Simulation summary

| compound | case | functional | remark | lowest resonant phonon-scattering frequency, sharp or broad, from the scattering phase shifts [THz] |
|---|---|---|---|---|
| α-Al2O3 | W(Al), neutral, 3 unpaired electrons | HSE06 (partly with r2SCAN force constants) + T-matrix | not checked against measurements; leaves out scattering by the defect's spin or reorientation | 4.1 |
| 4H-SiC | As(i), 4H polytype, neutral, 1 unpaired electron | r2SCAN + T-matrix | not checked against measurements; leaves out scattering by the defect's spin or reorientation | 4.8 |